With r2SCAN+rVV10, we obtain for a (112̄0) slab of wurtzite zinc oxide (space group P6₃mc, #186) a surface energy γ of 1.36 J m-2. With r2SCAN+rVV10, we obtain for Nb3SiTe6 (space group Pnma) a formation energy per atom of -0.56 eV atom⁻¹.